Calculations on Ti5Ru6Sb3 (R3m) with r2SCAN meta-GGA yield a net magnetic moment μ of 0.0 μ_B/atom.